Calculated properties

With vdW-DF3-opt2, we obtain for rhombohedral strontium titanium hydride SrTiH4 (space group R-3m) (at 4 GPa) an average volume per atom of 10.0 Å³ per atom.